MgGaAs [C2] was studied in PET-OMAD-S (machine-learned potential), where its ΔH_f equals -0.3 eV atom⁻¹. L10 HgPt was studied in MACE-MPA-0 (machine-learned potential), where its ΔH_f equals 0.1 eV atom⁻¹.